Calculated properties

oP10-CrB4(001), 7.1 Å thick film | PBEsol | mean density of states in a window of roughly ±0.2 eV centred on E_F 0.359 states/eV per atom | spin polarisation in the vicinity of the Fermi level -7.97 % | maximum local spin moment 0.693 Bohr magnetons
tetragonal Au3InSb2(100) in I4/mmm, tetragonal, 7.9 Å thick film | r2SCAN+SOC (remark: doubtful) | mean density of states in a window of roughly ±0.2 eV centred on E_F 0.521 states/eV per atom
monoclinic Pt8PdAl2(001) in C2/m, monoclinic, 11.9 Å thick film | vdW-DF3-opt2 | mean density of states in a window of roughly ±0.2 eV centred on E_F 0.852 states/eV per atom
tetragonal CoNi2Al2(001) in I4/mmm, tetragonal, 7.2 Å thick film | r2SCAN+rVV10 | mean density of states in a window of roughly ±0.2 eV centred on E_F 0.674 states/eV per atom
tetragonal AgIn5Sb in I4mm, tetragonal | LDA | mean density of states in a window of roughly ±0.2 eV centred on E_F 0.460 states/eV per atom
tetragonal MgSc2Sn2(100) in P4/mbm, tetragonal, 3.7 Å thick film | HSE06 | mean density of states in a window of roughly ±0.2 eV centred on E_F 0.722 states/eV per atom
ZrNbGa in P4/nmm, (100) surface, 3.8 Å film | r²SCAN | mean density of states in a window of roughly ±0.2 eV centred on E_F 1.196 states/eV per atom
rhombohedral LaPdAg2In4(10-10) in R-3m, rhombohedral, 6.7 Å thick film | PBEsol | mean density of states in a window of roughly ±0.2 eV centred on E_F 0.581 states/eV per atom
NbAu4 in I4/m | r²SCAN | mean density of states in a window of roughly ±0.2 eV centred on E_F 0.837 states/eV per atom
tetragonal BaPt2Ga2(100) in P4/nmm, tetragonal, 4.4 Å thick film | HSE06 (remark: doubtful) | mean density of states in a window of roughly ±0.2 eV centred on E_F 0.334 states/eV per atom
monoclinic Zr2Ni7(001) in C2/m, monoclinic, 11.9 Å thick film | r²SCAN | mean density of states in a window of roughly ±0.2 eV centred on E_F 1.030 states/eV per atom
cubic TiRuRhAl(110) in F-43m, cubic, 8.5 Å thick film | PBEsol | mean density of states in a window of roughly ±0.2 eV centred on E_F 0.508 states/eV per atom
tetragonal YNi4Sb2(100) in P4_2/mnm, tetragonal, 7.4 Å thick film | HISS+SOC | mean density of states in a window of roughly ±0.2 eV centred on E_F 0.447 states/eV per atom
marcasite-type PtBi2 | HSE06 (remark: doubtful) | mean density of states in a window of roughly ±0.2 eV centred on E_F 0.324 states/eV per atom
Au2Ga5, (001)-oriented slab, thickness: approx. 10 Å, indexing: ordered cell | HISS | mean density of states in a window of roughly ±0.2 eV centred on E_F 0.255 states/eV per atom
monoclinic V4Rh(001) in C2/m, monoclinic, 10.5 Å thick film | PBEsol | mean density of states in a window of roughly ±0.2 eV centred on E_F 1.151 states/eV per atom
tetragonal Mg2Zr2Zn(101) in I4/mmm, tetragonal, 9.3 Å thick film | LDA | mean density of states in a window of roughly ±0.2 eV centred on E_F 1.003 states/eV per atom
hexagonal Cu5Si(10-10) in P-62m, hexagonal, 7.6 Å thick film | PBEsol (remark: doubtful) | mean density of states in a window of roughly ±0.2 eV centred on E_F 0.385 states/eV per atom
Hf2CrN3 in I4/mmm, (001) surface, 6.6 Å film | PBEsol | mean density of states in a window of roughly ±0.2 eV centred on E_F 0.349 states/eV per atom | spin polarisation in the vicinity of the Fermi level 13.44 % | maximum local spin moment 2.376 Bohr magnetons
rhombohedral Ti2PSe2 in R-3m, rhombohedral, freestanding sheet, 1 layer thick | r2SCAN+D3(BJ) | mean density of states in a window of roughly ±0.2 eV centred on E_F 0.385 states/eV per atom
MgTi2C in R-3m | HSE06 | mean density of states in a window of roughly ±0.2 eV centred on E_F 0.394 states/eV per atom | average Fermi velocity 3.708 10⁵ m/s
hexagonal Mg2RuSn(11-20) in P6_3/mmc, hexagonal, 9.1 Å thick film | r2SCAN+SOC | mean density of states in a window of roughly ±0.2 eV centred on E_F 0.439 states/eV per atom
orthorhombic Pd3Au4(010) in Immm, orthorhombic, 7.9 Å thick film | MS0 | mean density of states in a window of roughly ±0.2 eV centred on E_F 0.752 states/eV per atom
tetragonal Ba2As in I4/mmm, tetragonal | v2-sregTM | mean density of states in a window of roughly ±0.2 eV centred on E_F 0.607 states/eV per atom
MgLaAu2Zn2 in P-3m1 | AM05 | mean density of states in a window of roughly ±0.2 eV centred on E_F 0.591 states/eV per atom
monoclinic SbVS4 in P2/m, monoclinic, freestanding sheet, number of layers: 3 | r2SCAN+rVV10 (remark: doubtful) | mean density of states in a window of roughly ±0.2 eV centred on E_F 0.335 states/eV per atom
tetragonal ScZr4N5(110) in I4/m, tetragonal, 5.1 Å thick film | r²SCAN | mean density of states in a window of roughly ±0.2 eV centred on E_F 0.326 states/eV per atom
trigonal Co4NiCu(11-20) in P3m1, trigonal, 7.4 Å thick film | vdW-DF | mean density of states in a window of roughly ±0.2 eV centred on E_F 1.104 states/eV per atom | spin polarisation in the vicinity of the Fermi level -75.43 % | maximum local spin moment 1.897 Bohr magnetons
trigonal MgLaPd2Ge2(10-10) in P-3m1, trigonal, 7.5 Å thick film | v2-sregTM | mean density of states in a window of roughly ±0.2 eV centred on E_F 0.561 states/eV per atom
monoclinic YPt2In(010) in P2_1/m, monoclinic, 8.7 Å thick film | WC | mean density of states in a window of roughly ±0.2 eV centred on E_F 0.445 states/eV per atom
tetragonal YRhBi2(100) in P4/nmm, tetragonal, 9.0 Å thick film | PBEsol | mean density of states in a window of roughly ±0.2 eV centred on E_F 0.688 states/eV per atom
orthorhombic CuGe2As3(010) in Imm2, orthorhombic, 17.7 Å thick film | HISS+SOC | mean density of states in a window of roughly ±0.2 eV centred on E_F 0.091 states/eV per atom